| Compound | System | Method | Remark | Areal density of contacts from the film's O to the electrode's Ir [per nm²] | Shortest length of contacts from the film's O to the electrode's Ir [Å] | Mean length of contacts from the film's O to the electrode's Ir [Å] | Areal density of contacts from the film's Ti to the electrode's Ir [per nm²] | Shortest length of contacts from the film's Ti to the electrode's Ir [Å] | Mean length of contacts from the film's Ti to the electrode's Ir [Å] |
|---|---|---|---|---|---|---|---|---|---|
| a shorted capacitor of tetragonal (P4mm) PbTiO3 (001) between Ir(001) electrodes | 16 cation planes thick, ending in TiO2 below and PbO above, fcc Ir strained to fit the film, abrupt single-domain model, polarized toward the top interface, at the interface that the polarization points away from | r2SCAN+rVV10 | not checked against measurements | 13.3 | 2.03 | 2.03 | 26.6 | 3.04 | 3.04 |